When LaTaN2O (phase not stated) is measured, the optical gap is 2.0 eV (powder, diffuse reflectance onset).
Q: What does RS-DDH give for LaTaN2O (Fmmm, no. 69)?
A: The calculated VBM–CBM gap is 1.26 eV.

Q: What does PET-OMat-S (machine-learned potential) give for the point defect Vac_Ge[0] in YNi2GeP (I4mm, no. 107) (pure-element reservoirs, 25-atom supercell)?
A: The energy of formation is 1.86 eV.